DFT results

We ran LAK on r²SCAN geometries on an O atom (bonded to 2 Ga and 1 Zn; 2.86 Å from the defect) at interstitial H (charge -1; as a hydroxyl; nearest metals Ga at 2.3 Å, Zn at 2.5 Å, Ga at 2.8 Å, Zn at 2.8 Å and Ga at 2.9 Å) in amorphous mixed oxide of indium, gallium and zinc in the atomic proportions 1:3:2 (remark: such values missed their lab check; a learned potential made the glass; metals trap two of the electrons, and in HSE06 such forms are almost never as stable as charge +1) and found that its ¹⁷O quadrupolar coupling constant C_Q is 4.58 MHz.